Calculated properties

single O2 molecule on freestanding ML h-BN with one O-substituted nanopore (central N + 3 nearest neighbors removed, 6 edge atoms replaced), activated complex for permeation
functional: r2SCAN+rVV10
centre-of-mass distance to the sheet's mid-plane: 0.01 angstrom
in-plane separation between the molecular center of mass (COM) and the center of the defect: 0.01 angstrom
acute angle between the molecule's axis and the sheet's normal: 3 degrees
net Bader charge on the molecule: -0.02 e
shortest distance from the molecule's O to the sheet's O: 2.64 Å
O-O bond length in the molecule: 1.218 Å